Computed values

GGA-PBEsol run on defect chalcopyrite HgIn2Se4, Au at the Hg position, 1 in 5 finished: energy of substitution = 1.32 eV
vdW-DF-cx run on orthorhombic HfSnWGeO8 (space group Imm2, no. 44) finished: formation enthalpy = -2.29 eV atom⁻¹